Simulation summary

Within DFT (PBEsol), Ce2GePd in P21/m, monoclinic is found to have an average distance from the Pd site to its 9 nearest neighbors of 2.958 Å.